Simulation summary

formula; symmetry; method; avg. distance from Ta to its 12 NNs [angstrom]
Mg5Zr3Ta; Imm2; r2SCAN; 3.111
Mg₅Ta₂Zr₂; #71; r2SCAN; 3.105